DFT results

TM gives HfPt7 (space group Fm-3m) a formation energy of -0.5 eV per atom.
r2SCAN+rVV10 predicts that ScZrTi2P2 (space group I4mm) has a formation energy of -1.3 eV per atom.
LDA predicts that ScAl5N6 (space group P31m) has a formation energy of -1.7 eV per atom.
r2SCAN predicts that Cd2ZnSe3 (space group Cc) has a formation energy of -0.8 eV per atom.
PET-OMat-S (machine-learned potential) gives Cd2AlPN4 (space group Pmn2_1) a formation energy of -0.4 eV per atom.
LDA gives Fe2Pd3Zn (space group P4/mmm) a formation energy of -0.2 eV per atom.
SCAN gives FrPdH2 (space group Cmcm) (remark: doubtful: it includes the strain energy of another functional's geometry) a formation energy of -0.3 eV per atom.
r2SCAN gives InGaAsSb (space group P-4m2) a formation energy of -0.3 eV per atom.
r2SCAN predicts that Co2Ni2AsP (space group Imma) has a formation energy of -0.3 eV per atom.
HSE06 gives Co2InB2 (space group Cmmm) a formation energy of 0.1 eV per atom.
optB86b-vdW predicts that MgBe2S3 (space group Cc) has a formation energy of -1.3 eV per atom.
r2SCAN gives Ca2PdAuP2 (space group P-6m2) a formation energy of -1.1 eV per atom.
SevenNet-0 (machine-learned potential) gives V5Fe (space group Cmmm) a formation energy of -0.1 eV per atom.
LAK gives Ta2AsP (space group Imm2) a formation energy of -0.7 eV per atom.
r2SCAN predicts that SrFeRhP2 (space group I-4m2) has a formation energy of -0.9 eV per atom.
MACE-MPA-0 (machine-learned potential) predicts that BaAg2PtAu (space group I4mm) has a formation energy of -0.4 eV per atom.